formula & symmetry & system & functional & result \\
\hline
ZrTaNbN3 & Cm & - & MACE-MPA-0 (machine-learned potential) & θD from elastic constants 588.4 K \\
ordered Hf0.25Zr0.75O2 & I-42m, No. 121 & point defect Y_Zr (site 1 of 2), 1 in 6 & SCAN & total magnetization of the cell 1 μB; largest atomic spin magnetic moment 0.116 μB \\